crystal	symmetry	system	theory	remark	result
gas-phase dissociative ionization e⁻ + SiMe(NH2)2 → Si(NH2)2 + CH3⁺ + 2 e⁻	-	-	CCSD(T)//ωB97X-D3(BJ)	not checked against measurements	thermochemical threshold at 0 K 11.40 eV
low-density amorphous SiO₂ network	-	reaction Si-O + H2O → Si-OH + H-O of one molecule with one Si-O bond, lowest value found among bonds of this type	rev-vdW-DF2 on r2SCAN+rVV10 geometries	the same calculation in r2SCAN+rVV10 missed its lab check on reaction energies; the glass is a bond-switching model	reaction energy ΔE referenced to the isolated molecule and the bare glass, negative if favorable -0.45 eV
amorphous InGaZnO₄ generated with a cooling rate of 3 K/ps	-	Ga atom (bonded to 4 O; 2.99 Å from the defect) at an O vacancy holding two H (charge 0; as two H on metals; the missing O was bonded to 2 In and 1 Ga; nearest metals Ga at 1.9 Å, In at 2.0 Å, In at 2.5 Å, Zn at 3.1 Å and Ga at 3.4 Å)	LAK on r2SCAN geometries	such values missed their lab check; a learned potential made the glass	⁷¹Ga QCC (C_Q) 12.6 MHz
reaction Ru(C6H6)(chd)* → Ru(cyclo[CCHCHCHCHCH])(chd)* + H* on Ru(0001) precovered with 2.5 CN per nm²	-	1.59 nm² cell, chd: 1,3-cyclohexadiene	harmonic transition-state theory on r2SCAN+rVV10//rev-vdW-DF2	the same calculation in rev-vdW-DF2 missed its lab check on clean surfaces' barriers	log10 of the forward rate constant in s⁻¹ at 200 °C 5.4; log10 of the forward rate constant in s⁻¹ at 300 °C 6.8; log10 of the forward rate constant in s⁻¹ at 400 °C 7.7; log10 of the backward rate constant in site⁻¹ s⁻¹ at 300 °C and unit coverages -18.0
SiCl on Mo(110) with 16.9 preadsorbed Si atoms per nm²	-	in-plane cell area 1.12 nm²	rev-vdW-DF2	this method missed its lab check on clean surfaces; the surface itself rearranges	formation energy E_f with respect to gaseous SiH₄, HCl and H₂ -1.12 eV
gaseous Zr(NH2)2(NMe2)⁻	-	singlet, anion of: diamido(dimethylamido)zirconium	PBE0-D3(BJ)//ωB97X-D3(BJ)	-	singlet-to-triplet electronic energy change 0.44 eV
aqueous SiH(GeH₃)(OH)-GeH₃ + OH⁻ reaction (Si–Ge cleavage, SiGe cluster model)	-	associative attack at 1 molar etchant, with 3 more water molecules included explicitly	DLPNO-CCSD(T)/CBS//B3LYP-D4 plus ωB97M-V/SMD solvation	this method missed its lab check; the change with temperature is unreliable; ωB97M-V's barriers for Ge and SiGe are far above those from measured etch rates	log₁₀(k_TST/s⁻¹) per bond (80 °C, [etchant] = 1 M) 3.3
the reaction CH3CHCH* → CH2CHCH* + H* on Al/Rh-terminated RhAl(110)	-	-	harmonic transition-state theory on rev-vdW-DF2	this method missed its lab check on barriers	log10 of the forward rate constant in s⁻¹ at 200 °C 2.8; log10 of the forward rate constant in s⁻¹ at 300 °C 4.5; log10 of the forward rate constant in s⁻¹ at 400 °C 5.7; log10 of the backward rate constant in site⁻¹ s⁻¹ at 300 °C and unit coverages 5.9
wurtzite-type AlN substituted with calcium on 18.8% of the cation sites and compensating nitrogen vacancies on 6.25% of the nitrogen sites	-	relaxed lattice parameters and positions (zero stress), one Al₃₉Ca₉N₄₅ SQS, no configurational averaging	r2SCAN+rVV10	-	Bader charge of Al (average) 2.48 e; Bader charge of Ca (average) 1.42 e; Bader charge of N (average) -2.44 e
gaseous RuOF4	-	name: tetrafluorooxoruthenium	PBE0-D3(BJ)//ωB97X-D3(BJ)	not checked against measurements	VIE 12.03 eV; AIE 11.84 eV; vertical electron affinity (VEA) 3.37 eV
dissociation of adsorbed HCN into CH* and N* on Si-terminated TaSi₂(101̄2)	-	-	harmonic transition-state theory on rev-vdW-DF2	this method missed its lab check on barriers; the surface itself rearranges	log10 of the backward rate constant in site⁻¹ s⁻¹ at 300 °C and unit coverages -3.0
[Ir(NH₃)₅(H₂O)]4+ (solvent: water)	-	spin-1/2 octahedral complex	B3LYP-D4/C-PCM with no outer waters	-	largest harmonic wavenumber 3705 cm-1
otherwise H-covered Si(001)-2×1	-	band of the Si-H stretch of SiH bonded to B and two Si (one mode per cell) at the reacting site after the step BH3(g) → BH2* + H* (at the two atoms of one dimer (bare Si and bare Ge)), 2.4 nm² cell	rev-vdW-DF2	the product may have lower forms	avg. bond length (stretching bonds) 1.513 Å
unimolecular decomposition of the isolated TaO₂(OH) cation to TaO₂ + OH⁺	-	-	ωB97M-V//ωB97X-D3(BJ)	not checked against measurements	ΔE_diss(0 K) 8.06 eV
the gas-phase reaction VCl3(NEt2) → VCl3 + NEt2	-	-	PBE0-D3(BJ)	not checked against measurements	bond-breaking enthalpy at 298 K 256.2 kJ mol⁻¹; entropy of reaction at 298 K and 1 bar 186 J/(mol K)
monoclinic (P21/c) ZrO2 with Al on 6.25% of the cation sites, Ge on 3.12% of the cation sites and compensating vacancies on 1.56% of the O sites	-	stress-free, one quasi-random Zr29Al2GeO63 cell	r2SCAN+rVV10	-	effective coordination number (ECN) of O 3.2; average length of bonds to O 2.104 Å
gas-phase silylation Mo((CH3)3CN)2(N(CH3)2)2 + Si2H6 → Mo((CH3)3CN)2(N(CH3)2)(SiH3) + SiH3N(CH3)2	-	-	ωB97M-V//ωB97X-D3(BJ)	not checked against measurements	298 K activation enthalpy for the singlet channel measured from the separated-reactant asymptote 65.2 kJ mol⁻¹
HfZrO4	Pc	Ga on Hf's site next to interstitial H, polar orthorhombic phase, Hf and Zr in alternate (001) planes, charge 0, C1 symmetry, local vibrational mode: the 2nd highest of 2, a bend or wag of H across its bond to O	r2SCAN	-	harmonic frequency shift on replacing the defect's hydrogen with deuterium -299.7 cm-1; harmonic isotopic frequency ratio ω_H/ωD (D substituted for the H atom of the defect) 1.373; ¹⁶O → ¹⁸O isotope shift of the harmonic frequency for an O atom 0.98 Å from the defect H atom -1.6 cm-1
gaseous ZnMe(NiPr2)	-	name: (diisopropylamido)(methyl)zinc	ωB97M-V without VV10//ωB97X-D3(BJ)	not checked against measurements	isotropic static electronic polarizability 18.3 Å3
aluminum vacancy on the aluminum-terminated (112) face of Al₄Ca (I4/mmm)	-	lowest-energy termination, no surface reconstruction	r2SCAN	not checked against measurements; a lower path may exist; uses lower magnetic states in which it wasn't relaxed	effective attempt frequency ν* (Vineyard) for migration across [1̄10] 120 THz; size of the imaginary frequency along the reaction coordinate at the transition state, jump across [1̄10] 2.7 THz
SnS-structured SnS in the monolayer limit	-	strained by +2% along zigzag and clamped along armchair, atoms relaxed from a polar structure	HSE06 on r2SCAN+rVV10 geometries	not checked against measurements	in-plane 2D electric polarization 332 pC/m; effective charge per metal atom averaged over the polar displacement 4.1 e
unsupported 6-cation-layer (101) slab cleaved from ferroelectric o-HfO₂ (Pca21)	-	P along [001], double-sided H₂O adsorption (3 per face) with 1 H⁺ removed at P+ and re-adsorbed at P−, all per 36 Å² cell	r2SCAN+rVV10	not checked against measurements	⟨d(M–H₂O)⟩ for H₂O bound to 1 cation on the P− face 2.33 Å; avg. Bader partial charge of H₂O (bound to 1 cation, negative polar surface) 0.00 e
gaseous Mo(MeCp)(CO)⁻	-	triplet, anion of: carbonyl(methylcyclopentadienyl)molybdenum	ωB97X-D3(BJ)	a ground state's spin is unsure	zero-point vibrational energy (ZPVE) 3.225 eV
Al in place of one Si atom 0.3 Å below the Si-terminated C49-TiSi2(021) surface	-	axes a < c < b	rev-vdW-DF2	the real surface would probably be partly covered by its own adatoms	height of Al relative to the top atomic plane of the clean surface -0.10 Å; distance of Al from the ideal lattice position 0.19 Å; d_min(Al–Si) 2.60 Å; d_min(Al–Ti) 2.82 Å; partial charge on Al from Bader analysis 0.45 e; maximum host-atom displacement 0.11 Å
SiHOC(CH₃)(CHC(CH₃)(O)) adsorbed on the Rh(211) surface	-	-	rev-vdW-DF2	this method missed its lab check; a bond is so stretched that an adsorbate may be little more than its pieces; some starts fell apart, so it may be short-lived	E_f (vs. CH₄(g), H₂O(g), SiH₄(g), H₂(g)) 1.37 eV
4H-SiC	-	N at an interstitial site, 4H polytype, charge 0, spin 1/2, about Cs symmetry, nucleus: Si with 1 N at 1.71 Å and 3 C at 1.84 to 1.91 Å, 2.52 Å from the atom with the most spin, mean of 2 alike	HSE06	the isotropic part lacks core polarization	²⁹Si HFC Axx (principal value of smallest magnitude) -70.5 MHz; median-magnitude eigenvalue of A(²⁹Si) -71.2 MHz; silicon-29 hyperfine interaction along the principal axis of strongest coupling -84.2 MHz
interfacial Cl in the Rh(111)/Ta-TaN(0001) coincidence interface (Ta-terminated TaN, WC structure type)	-	areal solute density 1/1.00 nm⁻², commensurate 16:13 surface cells, θ = 13.9°, ε(TaN) = 1.5%, 1.5%	r2SCAN	not checked against measurements; an idealized interface, with no sites tried inside the TaN; the host has moments that may be an artifact; the conductor would break within itself first	fracture-surface segregation energy of a solute from a substitutional site in bulk Rh to the TaN fracture surface, negative if bound -6.62 eV
cubic ZrN	Fm3̄m, No. 225	randomly located nitrogen vacancy defects (V_N), concentration 6% on the nitrogen sublattice, 2.9 per 100 sites overall	PBEsol	-	RMS atomic displacement from lattice sites 0.03 Å; largest principal strain against the perfect crystal at equal volume (in any cell, uncertain by up to 2 points) 0.2 %
bare Ge(100), with buckled dimers (p(2×2))	-	N atom (in C9H24HfN3; bonded to 2 C and Hf, and to Ge of the surface; one of 2 alike) of the adsorbed product of the step Hf(NEtMe)4 → Hf(NEtMe)3* + NEtMe*, coverage 0.78 per nm²	r2SCAN ΔSCF on r2SCAN+rVV10 geometries	not checked against measurements; the product may have lower forms	XPS chemical shift of N 1s referenced to N bonded to 2 C and one Hf in TEMAHf vapor 0.88 eV; nitrogen 1s chemical shift (initial-state part only) vs. N bonded to 2 C and Hf in gas-phase tetrakis(ethylmethylamino)hafnium 2.78 eV; screening contribution to the N 1s binding energy shift with respect to N bound to 2 C and Hf in gaseous TEMAH -1.90 eV
gaseous Si(OMe)3(OAc)	-	name: (acetato)trimethoxysilane	ωB97X-D3(BJ)	-	min. Si-O distance (centre to ligand) 1.622 Å; longest centre–ligand distance r_max(Si–O) 2.897 Å; min ∠O-Si-O 51 °; maximum O-Si-O angle 151 °
HfO₂ in the tetragonal P42/nmc structure with Al replacing 6.25% of the cations and F replacing 3.12% of the anions	-	relaxed lattice parameters and positions (zero stress), one Hf₃₀Al₂O₆₂F₂ SQS, no configurational averaging	r2SCAN+rVV10	-	mass density ρ 10.158 g/cm3
amorphous indium zinc oxide with an atomic In:Zn ratio of 1:1	-	90 O atoms, quenched sample no. 4, free of defects	r2SCAN	not checked against measurements; a learned potential made the glass	average initial-state O 1s binding energy shift of the 4 atoms bonded to 2 In and 1 Zn, relative to the average over all O atoms -0.45 eV; average initial-state O 1s binding energy shift of the 22 atoms bonded to 2 In and 2 Zn, relative to the average over all O atoms 0.04 eV; average initial-state O 1s binding energy shift of the 3 atoms bonded to 2 In and 3 Zn, relative to the average over all O atoms -0.09 eV; site-averaged O 1s binding energy shift ΔEB neglecting final-state effects for the 4 atoms with a first coordination shell of 3 In, relative to the overall O average -0.15 eV; average initial-state O 1s binding energy shift of the 23 atoms bonded to 3 In and 1 Zn, relative to the average over all O atoms 0.05 eV; site-averaged O 1s binding energy shift ΔEB neglecting final-state effects for the 10 atoms with a first coordination shell of 4 In, relative to the overall O average 0.01 eV